First-principles data

compound  symmetry  method  result
Bi2 La1  Cmmm  GGA-PBEsol  lattice parameter a 4.703 angstrom; b 16.85 angstrom; lattice parameter c 4.678 angstrom; D_calc 9.979 g/cm^3; mean NN distance 3.327 angstrom
In1 Sb1 Te2  C2/m  PET-MAD-S 1.6 (machine-learned potential)  compression modulus 24 GPa